DFT results

C8H10CdClN5O2S2 (P2_1, no. 4) | r2SCAN+rVV10 | V$_{zz}$ at the Cd nucleus: 7.66 ×10²¹ V/m² | cadmium electric field gradient (EFG) asymmetry parameter: 0.97 | V$_{zz}$ at the Cl nucleus: 5.44 ×10²¹ V/m² | chlorine electric field gradient (EFG) asymmetry parameter: 0.60 | unsigned quadrupole coupling constant (QCC) of Cl: 10.7 MHz | Cl NQR frequency ν$_{NQR}$ (highest line): 5.68 MHz